Calculated properties

Mo in Im-3m, randomly placed Ru atoms on Mo sites, 6.0 per 100 lattice sites, atoms at rest, averaged over directions
functional: LDA + Kubo-Greenwood on PBEsol geometries
residual resistivity ρ_0: 13.9 μΩ·cm
residual resistivity per unit defect concentration: 2.3 μΩ cm per % of sites

Zn4SeS3 in P-43m, no. 215, interstitial boron (B_i), an ordered alloy
functional: DD-RSH-CAM
shortest B–S bond length, q = +3: 1.83 Å
shortest B–S bond length, q = +1: 1.65 Å
shortest B–S bond length, q = 0: 1.72 Å
shortest B–S bond length, q = -1: 1.80 Å

amorphous Ga-Zn-O with Ga:Zn = 5:1, O atom (bonded to 3 Ga; 3.80 Å from the defect) at an O vacancy (charge 0; the missing O was bonded to 3 Ga; nearest metals Ga at 1.6 Å, Ga at 1.7 Å, Ga at 2.1 Å, Zn at 2.8 Å and Ga at 3.0 Å)
functional: r²SCAN
remark: such values missed their lab check; a learned potential made the glass
¹⁷O NMR quadrupolar coupling parameter C_Q: 5.24 MHz
quadrupolar asymmetry: 0.85

gaseous SnH3(SH), name: trihydrido(sulfanyl)tin
functional: binary-encounter-Bethe (BEB) theory on G0W0 levels//ωB97X-D3(BJ)
remark: this method missed its lab check
σ_max (total electron-impact ionization): 9.82 Å²

amorphous oxide with a metal composition of In:Ga:Zn = 2:3:1, O atom (bonded to 1 Ga and 2 Zn at 1.78 to 1.95 Å), defect-free, quenched sample 4
functional: r²SCAN with semicore states
remark: such values missed their lab check; a learned potential made the glass
¹⁷O NMR quadrupolar coupling parameter C_Q: 5.28 MHz

monoclinic ZrO2, complex formed by a magnesium-on-zirconium substitution and a nitrogen-on-oxygen substitution (Mg_Zr–N_O), in its lowest form at each charge
functional: HSE
remark: the supercell may bias an open shell's anisotropy; not checked against measurements
(+2/+1) charge transition level above the VBM at -1.5% hydrostatic volume change: 2.099 eV
(+2/+1) charge transition level above the VBM at +1.5% hydrostatic volume change: 2.191 eV
ε(+2/+1) − E_VBM at +2% biaxial (001) strain: 2.113 eV
CTL (+2/+1) referenced to the valence band edge at -1% strain, uniaxial loading along [100]: 2.192 eV
CTL (+2/+1) referenced to the valence band edge at +1% strain, uniaxial loading along [100]: 2.085 eV

Zn,W co-doped antipolar orthorhombic Pbca ZrO2 with 3.12% Zn and 3.12% W on the cation sites, stress-free, one quasi-random Zr30ZnWO64 cell
functional: GGA-PBEsol
remark: not checked against measurements
smallest of the three pseudocubic lattice parameters: 5.014 Å
intermediate-length cell edge in the pseudocubic setting: 5.066 Å
pseudocubic long-axis length: 5.236 Å

H interstitial near the amorphous HfO2/monolayer WS2 interface, 0.4 Å into the monolayer WS2 from interface 1, bonded to 1 O at charge +1, bonded to 1 Hf at charge -1
functional: HSE06+D3(BJ)
remark: one site in one model; its depth differs with its charge
net spin moment, q = -1: 0.00 Bohr magnetons
shortest bond length of the H atom, to Hf, charge state -1: 1.916 Å
IAO charge on the hydrogen atom (q = -1): -0.38 e

low quartz (SiO2), complex formed by a tin-on-silicon substitution and interstitial hydrogen (Sn_Si–H_i), net spin 0 μB at charge +1 and 1 μB at charge 0
functional: DD-r²SCAN
remark: other motions may carry the capture; one vibration describes it poorly; such barriers missed their lab check, and real ones can be far lower
activation barrier for capture of an electron at charge +1, Marcus model: 0.58 eV

amorphous oxide with a metal composition of In:Ga:Zn = 2:1:3, Zn atom (neighbours O at 1.89, 1.94, 1.97 and 2.05 Å; nearest metal Zn at 2.73 Å; 2.72 Å from the defect) at interstitial H (charge +1; as a hydroxyl; nearest metals Ga at 2.4 Å, In at 2.5 Å, Zn at 2.6 Å, Zn at 2.7 Å and In at 3.2 Å)
functional: r²SCAN ΔSCF
remark: not checked against measurements; a learned potential made the glass; includes a lasting rearrangement of the glass; without the cell's charged background, about 0.2 eV higher per unit of positive charge
Zn 2p core-level binding energy shift relative to the Zn average in the defect-free film: 0.16 eV

amorphous In-Ga-Zn oxide (In:Ga:Zn = 2:1:2), O atom (bonded to 2 In, 1 Ga and 1 Zn; 3.52 Å from the defect) at interstitial H (charge -1; as H on metal; nearest metals Ga at 1.6 Å, Ga at 1.9 Å, Zn at 3.1 Å, In at 3.1 Å and Ga at 3.4 Å)
functional: r²SCAN
remark: not checked against measurements; a learned potential made the glass; usually not the lowest form at this charge; includes a lasting rearrangement of the glass; without the cell's charged background, about 0.2 eV higher per unit of positive charge; with the core hole its sign may differ
initial-state chemical shift of the O 1s binding energy from its mean in the defect-free film: -0.24 eV
change in the atom's initial-state O 1s binding energy on introducing the defect: 0.18 eV

Cu2O in Pn-3m, no. 224, interstitial nitrogen (N_i), in the lowest form on its migration path
functional: DD-r²SCAN
remark: a rival form or path lies close; the supercell may bias an open shell's anisotropy; not checked against measurements
P_min (q = +1, E_F at VBM), lowest principal value of the elastic dipole tensor P_ij (P > 0 for expansion): 0.9 eV
middle of the three eigenvalues of the elastic dipole P, charge state q = +1, Fermi level pinned at the VBM, P > 0 for expansion: 1.4 eV
largest principal value of the elastic dipole tensor in charge state +1 with the Fermi level at the VBM (positive for lattice expansion): 3.6 eV

zinc-blende CdTe in F-43m, no. 216, complex formed by a chlorine-on-tellurium substitution and a sodium-on-cadmium substitution (Cl_Te–Na_Cd), charge 0, C3v symmetry, local vibrational mode: the 2nd highest of 2, 2-fold degenerate
functional: PBEsol at r²SCAN's lattice
remark: the cell may be too small; may lie within the host's longitudinal optical band
harmonic wavenumber for a supercell of 64 lattice sites with single-k-point sampling: 152 1/cm

reaction Ir(Me-amd)(CO)2* → Ir(CO)2* + Me-amd* on Ir(111) precovered with 5.6 NH per nm², 1.61 nm² cell, Me-amd: N,N'-dimethylacetamidinate
functional: r²SCAN+rVV10//rev-vdW-DF2
remark: the same calculation in rev-vdW-DF2 missed its lab check on clean surfaces' barriers; the layer has a lower arrangement that the search missed; the layer rearranges into a higher form than its reference, and a lower one may exist; the search may have missed a lower arrangement of the layer
forward barrier E_a,fwd, referenced to the adsorbed reactant: 0.38 eV
apparent activation barrier, referenced to the gas-phase reactant: -2.75 eV
E_TS(covered) − E_TS(clean), both relative to the gas phase: 0.96 eV

amorphous Ga-Zn oxide (Ga:Zn = 1:2), Zn atom (bonded to 4 O; 2.59 Å from the defect) at interstitial H (charge -1; as a hydroxyl; nearest metals Ga at 2.5 Å, Zn at 2.6 Å, Ga at 2.7 Å, Zn at 2.7 Å and Zn at 2.7 Å)
functional: r²SCAN
remark: such values missed their lab check; a learned potential made the glass; metals trap two of the electrons, and in HSE06 such forms are almost never as stable as charge +1
⁶⁷Zn NMR quadrupolar coupling parameter C_Q: -17.5 MHz
quadrupolar asymmetry: 0.85

monoclinic HfO2 in P21/c, Al on Hf's site next to Y on Hf's site, charge -2
functional: r²SCAN
O Bader charge (one atom, 4.2 Å from the defect center): -1.37 e

amorphous In-Ga oxide (In:Ga = 2:1), In atom (bonded to 5 O and 1 H; to 6 O without the defect; 1.90 Å from the defect) at interstitial H (charge -1; as H on metal; nearest metals Ga at 1.7 Å, In at 1.9 Å, Ga at 3.0 Å, In at 3.2 Å and In at 3.4 Å)
functional: HSE06 on r²SCAN geometries
remark: such values missed their lab check, which had only other elements; a learned potential made the glass; the structure isn't a minimum in HSE06; usually not the lowest form at this charge
¹¹⁵In C_Q: -181 MHz

reaction Co(tmeda)Cl2* → Co(CH3N(CH3)CH2CHN(CH3)CH3)Cl2* + H* on Si-terminated CoSi2(111) precovered with 8.1 H per nm², 1.49 nm² cell, tmeda: tetramethylethylenediamine
functional: optB88-vdW//rev-vdW-DF2
remark: the same calculation in rev-vdW-DF2 missed its lab check on clean surfaces' barriers; the layer has a lower arrangement that the search missed; the barrier may be too low, as DFT didn't follow the whole path; the clean surface was searched harder than the layer; the clean surface's value is doubtful
E_TS(covered) − E_TS(clean), both relative to the gas phase: 0.72 eV

hydrogen-terminated germanium (110) with one Ge-H bond per top-layer atom, etch step (*Ge)(*GeH)2Ge• + CH3F(g) → (*Ge)(*GeH)2GeF + CH3(g) (the dangling bond taking F from CH3F), 1.36 nm² cell
functional: HSE06-D3(BJ)//r²SCAN+rVV10 with a CCSD(T) cluster correction
remark: this method missed its lab check on barriers; semilocal DFT tends to lower or remove radicals' barriers
forward barrier from the adsorbed state: 1.35 eV
transition-state energy relative to the separated reactants: 1.20 eV
reverse barrier from the adsorbed products: 1.33 eV
ΔE_overall (maximum of later-state minus earlier-state energy, incl. desorption): 1.35 eV

α-AlF3(11-20), reaction Al(C2H5)2* + F* + Zn(C2H5)2(g) → Al(C2H5)3* + ZnF(C2H5)(g) at a top Al atom (originally bonded to 5 F), 1.39 nm² cell
functional: HSE06-D3(BJ)//r²SCAN+rVV10
remark: not checked against measurements; a state may be metastable
ΔE_rxn for the ligand-uptake step: 1.34 eV

gaseous CuO, name: copper monoxide
functional: binary-encounter-Bethe (BEB) theory on G0W0 levels//ωB97X-D3(BJ)
remark: not checked against measurements
Maxwellian electron-impact ionization rate coefficient at T_e = 2 eV: 1.6e-16 m³/s
Maxwellian electron-impact ionization rate coefficient at T_e = 3 eV: 1.2e-15 m³/s
Maxwellian electron-impact ionization rate coefficient at T_e = 5 eV: 7.4e-15 m³/s
Maxwellian electron-impact ionization rate coefficient at T_e = 10 eV: 3.6e-14 m³/s

a bilayer of GaSe-type Ga2SSe (S-Ga-Ga-Se from the bottom) on GaS in AbbA BaaB stacking, sites lettered from the bottom, anions in capitals, strained to a common lattice
functional: LDA
remark: not checked against measurements
VBM relative to the vacuum level above: -5.819 eV
conduction band minimum relative to the top vacuum level: -3.920 eV

Ta in P42/mnm, no. 136, Be_i diffusion
functional: PBEsol on r²SCAN geometries
remark: not checked against measurements
solution energy at the highest saddle point, relative to bulk Be: 2.37 eV

ZnTe:N (F-43m, [N] = 1.1×10²¹ cm⁻³, 6.25% of the Te sublattice), periodic array of neutral dopants, at the undoped r2SCAN+rVV10 lattice, no spin-orbit coupling
functional: LAK on r²SCAN geometries
remark: not checked against measurements
hole Fermi energy (E_v − E_F) with the acceptors replaced by host atoms and their holes compensated by jellium: 0.251 eV